{"formula": "Tl2Cd3Sb3", "sg": "P-1", "case": "Ga_Cd defect (3-fold site), 1/12 substitution", "xc": "r2SCAN meta-GGA", "energy of substitution [eV]": 0.6}
{"formula": "Al2Co4NbTi", "sg": "P-4m2", "case": "Zr_Nb defect, 1/4 substitution", "xc": "HSE06 hybrid DFT", "energy of substitution [eV]": -0.4}
{"formula": "SnRhMg2", "sg": "P6_3/mmc", "case": "Au_Rh defect, 1/8 substitution", "xc": "BEEF-vdW", "remark": "doubtful: it includes the strain energy of another functional's geometry", "energy of substitution [eV]": 0.5}
{"formula": "D019 Ir3W", "case": "Mg_Ir defect, 1/18 substitution", "xc": "GGA-PBEsol", "energy of substitution [eV]": 1.0}
{"formula": "B2 RuV", "case": "La_V defect, 1/16 substitution", "xc": "HSE06 hybrid DFT", "energy of substitution [eV]": 2.0}
{"formula": "LiCl", "sg": "F-43m", "case": "Cd substituting for Li, 1 in 27", "xc": "MACE-MPA-0 (machine-learned potential)", "energy of substitution [eV]": 2.4}
{"formula": "Al5Ag", "sg": "P3m1", "case": "In_Al defect (site 6 of 10), 1/40 substitution", "xc": "r2SCAN meta-GGA", "energy of substitution [eV]": 0.8}
{"formula": "CdAl4As4S", "sg": "R3m", "case": "Ge substituting for Al (site 3 of 4), 1 in 16", "xc": "GGA-PBEsol", "energy of substitution [eV]": 1.5}
{"formula": "CaLaPdCu", "sg": "F-43m", "case": "Sr substituting for La, 1 in 8", "xc": "HSE06 hybrid DFT", "remark": "doubtful", "energy of substitution [eV]": 0.6}
{"formula": "Ga4In2P5As", "sg": "P3m1", "case": "Cd_Ga defect (site 2 of 4), 1/16 substitution", "xc": "HSE06 hybrid DFT", "remark": "doubtful: it includes the strain energy of another functional's geometry", "energy of substitution [eV]": 1.7}
{"formula": "Zn3Hg4Te7", "sg": "Cm", "case": "Al_Hg defect (site 4 of 4), 1/12 substitution", "xc": "vdW-DF3-opt1", "remark": "doubtful", "energy of substitution [eV]": -0.4}
{"formula": "SnGeTe3", "case": "Al_Ge defect in a sheet, 1/6 substitution", "xc": "MS1", "remark": "doubtful: it includes the strain energy of another functional's geometry", "energy of substitution [eV]": -0.6}
{"formula": "BiAg4Sb", "sg": "F-43m", "case": "Si_Bi defect, 1/4 substitution", "xc": "GGA-PBEsol", "remark": "doubtful", "energy of substitution [eV]": 1.1}
{"formula": "BaSr4InAl5", "sg": "P-6m2", "case": "Mg substituting for Al (3-fold site), 1 in 20", "xc": "r2SCAN meta-GGA", "energy of substitution [eV]": 0.5}
{"formula": "theta-MnN", "sg": "I4/mmm", "case": "Co substituting for Mn, 1 in 16", "xc": "BEEF-vdW", "remark": "doubtful: it includes the strain energy of another functional's geometry", "energy of substitution [eV]": 1.3}
{"formula": "SnZr2HfSe8", "sg": "P-3m1", "case": "Pb_Sn defect, 1/4 substitution", "xc": "MACE-MPA-0 (machine-learned potential)", "remark": "doubtful: it includes the strain energy of another functional's geometry", "energy of substitution [eV]": 1.1}
{"formula": "ordered Cs1.5K0.5S", "sg": "P-4m2", "case": "Rb_Cs defect (site 2 of 3), 1/12 substitution", "xc": "GGA-PBEsol", "energy of substitution [eV]": 0.1}
{"formula": "Ga2In5Te5Se2", "sg": "Cm", "case": "Al_In defect (site 4 of 5), 1/15 substitution", "xc": "r2SCAN meta-GGA", "energy of substitution [eV]": 0.1}
{"formula": "AlGa4Fe", "sg": "I4/mcm", "case": "Cd_Al defect, 1/4 substitution", "xc": "GGA-PBEsol", "remark": "doubtful", "energy of substitution [eV]": 1.1}
{"formula": "stannite-type SnZnCu2S4", "case": "Pd_Sn defect, 1/4 substitution", "xc": "r2SCAN+rVV10", "energy of substitution [eV]": 1.7}
{"formula": "CdZn3S4", "sg": "P-4m2", "case": "Ga substituting for Zn (site 1 of 2), 1 in 12", "xc": "GGA-PBEsol", "energy of substitution [eV]": 1.3}
{"formula": "Al3Zn3Hf2", "sg": "Pmmm", "case": "Ga_Zn defect (next to 4 Al, 4 Hf and 4 Zn), 1/12 substitution", "xc": "HSE06 hybrid DFT", "energy of substitution [eV]": -0.3}
{"formula": "ZrTi2PdO", "sg": "I4/mcm", "case": "N substituting for O, 1 in 6", "xc": "MACE-MPA-0 (machine-learned potential)", "energy of substitution [eV]": 1.7}
{"formula": "HfTe2", "sg": "P63mc", "case": "Sc substituting for Hf, 1 in 8", "xc": "DFT-LDA", "remark": "doubtful: it includes the strain energy of another functional's geometry", "energy of substitution [eV]": -0.7}
{"formula": "alpha-Si3N4", "case": "Zn_Si defect (site 1 of 2), 1/12 substitution", "xc": "r2SCAN meta-GGA", "energy of substitution [eV]": 6.6}
{"formula": "Co2NiGe2", "sg": "Pmma", "case": "In_Ge defect (9-fold site), 1/12 substitution", "xc": "DFT-LDA", "remark": "doubtful: it includes the strain energy of another functional's geometry", "energy of substitution [eV]": 1.0}
{"formula": "PdScMg2", "sg": "Cmcm", "case": "Ta_Sc defect, 1/6 substitution", "xc": "AM05", "remark": "doubtful: it includes the strain energy of another functional's geometry", "energy of substitution [eV]": 2.1}
{"formula": "ZB GaAs", "case": "Te_Ga defect, 1/27 substitution", "xc": "GAM", "remark": "doubtful", "energy of substitution [eV]": 2.7}
{"formula": "PbZrO3", "sg": "Pbam", "case": "S substituting for O (site 5 of 5), 1 in 24", "xc": "mBEEF", "remark": "doubtful: it includes the strain energy of another functional's geometry", "energy of substitution [eV]": 2.9}
{"formula": "fluorite-type PtSn2", "sg": "Fm-3m", "case": "Co substituting for Sn, 1 in 16", "xc": "GGA-PBEsol", "remark": "doubtful", "energy of substitution [eV]": 1.6}
{"formula": "In2Au", "sg": "Fm-3m", "case": "Cr_Au defect, 1/8 substitution", "xc": "MS1", "remark": "doubtful: it includes the strain energy of another functional's geometry", "energy of substitution [eV]": 1.9}
{"formula": "Hf4BN2", "sg": "Cmcm", "case": "S_N defect, 1/12 substitution", "xc": "HSE06 hybrid DFT", "energy of substitution [eV]": 1.8}